With ωB97X-D3(BJ), we obtain for the exchange reaction SnHCl(g) + AlH3(g) → SnH2(g) + AlH2Cl(g) a Sn-Cl distance (reacting bond in the first reactant) of 2.36 Å, a Sn-Cl Mayer bond order (reacting bond in the first reactant) of 0.99, a Hirshfeld charge on the Sn in the first reactant of 0.39 e, a Al-H distance (reacting bond in the second reactant) of 1.59 Å, a Al-H Mayer bond order (reacting bond in the second reactant) of 0.95 and a Hirshfeld charge on the Al in the second reactant of 0.49 e.